formula & space group & system & functional & remark & result \\
\hline
cubic HfZrCaPbO$_{6}$ & #216 & - & GGA-PBE & - & formation energy per atom -2.80 eV per atom \\
InGaAsSb & R3m & -1.5% biaxial strain in the (0001) plane & DFT-LDA & - & a-axis length 4.204 Å; lattice parameter c 21.37 Å; theoretical density 5.806 g/cm3; mean nearest-neighbour distance 2.569 Å; shortest bond length from As to its first coordination sphere 2.528 Å; largest As–ligand distance in the first coordination shell 2.602 Å \\
MoCrO3S3 & Pm & at 3 GPa & PBE+D3(BJ) & - & atomic volume 17.3 Å³ per atom \\
cubic MoNiBa$_{2}$Se$_{6}$ & #225 & - & revTPSS & - & net magnetic moment μ 0.18 μB per atom \\
GaAlPSb & I212121 & - & WC & - & computed E$_{gap}$ 0.35 eV \\
cubic Co (cobalt) & #229 & - & GGA-PBE & doubtful: the cell is unstable against strain in DFT & elastic tensor component C$_{11}$ 180.5 GPa; elastic tensor component C$_{12}$ 206.4 GPa; elastic tensor component C$_{44}$ 131.9 GPa \\
hexagonal cerium(III) phosphate & - & - & TPSS & - & largest atomic spin magnetic moment 0.973 μ_B \\
tetragonal Ge$_{2}$ZrSiO$_{6}$ & #123 & at the lattice parameters of Ge$_{2}$ZrTiO$_{6}$ & DFT-LDA & - & computed minimum direct band gap 1.032 eV \\
Zn2SSe & P-4m2 & -1.2% uniaxial strain along [001] & Stillinger-Weber (force field) & - & atomic volume 21.4 Å³ per atom \\
trigonal NbZrHfN$_{3}$ & #164 & 33% unlike-species pairs, P$\bar{3}$m1 ordering & PET-OMat-S (machine-learned potential) & - & bulk elastic modulus 255 GPa \\
trigonal HfMgCu$_{2}$O$_{4}$ & #164 & - & revPBE & - & computed E$_{gap}$ 0.17 eV \\
trigonal Cd$_{2}$PI & #156 & - & DFT-LDA & - & softest optical mode frequency at q = 0 (negative if unstable) 30.59 cm^-1 \\